Calculated properties

[SCAN] cubic GaB3P4 (P-43m) (remark: doubtful: it includes the strain energy of another functional's geometry): energy of mixing from BP and GaP in the F-43m structure = 224.8 meV/atom